Crystal & Case & Theory & Vacuum work function [eV] \\
\hline
CoC2N2S2 & sheet, +1% biaxial strain in its plane & DFT-LDA & 4.67 \\